Computed values

When acac ligand detachment from Rh(acac)3* to give Rh(acac)2* + acac* on Rh(211) with B preadsorbed at 11.2 × 10¹⁴ atoms/cm² (1.78 nm² cell, acac: acetylacetonate) is calculated with r²SCAN+rVV10//rev-vdW-DF2 (remark: the same calculation in rev-vdW-DF2 missed its lab check on clean surfaces' barriers; the energy of spin polarization is rev-vdW-DF2's; DFT didn't follow the whole path; the slab's lower magnetic state isn't used; the clean surface's value is doubtful), the transition-state energy relative to that on the clean surface, both referenced to the gas phase is 0.78 eV. When HCHO(ads) → CH2(ads) + O(ads) on Me-amd-precovered (2.5 nm⁻²) Ir(111) (1.61 nm² cell, Me-amd: N,N'-dimethylacetamidinate) is calculated with RPBE//rev-vdW-DF2 (remark: the clean surface's value is doubtful; the clean surface's cell may differ in width), the transition-state energy relative to that on the clean surface, both referenced to the gas phase is 0.12 eV. When the reaction of adsorbed H2O with adsorbed Cl to give adsorbed HCl and adsorbed OH on Mo(321) pre-covered with 7.2 Cl atoms per nm² (slab cell with a surface area of 1.11 nm²) is calculated with optB88-vdW//rev-vdW-DF2 (remark: the same calculation in rev-vdW-DF2 missed its lab check on clean surfaces' barriers; it binds differently on the clean surface), the transition-state energy relative to that on the clean surface, both referenced to the gas phase is 0.71 eV. We ran rev-vdW-DF2 on the formation of Ru(CO)3* and CO* from Ru(CO)4* on ruthenium (0001) precovered with NH at an areal density of 7.9 × 10¹⁴ cm⁻² (slab cell with a surface area of 1.02 nm²) (remark: this method missed its lab check on clean surfaces' barriers; the layer rearranges into a higher form than its reference, and a lower one may exist; the clean surface's value is doubtful) and found that its transition-state energy relative to that on the clean surface, both referenced to the gas phase is 0.60 eV.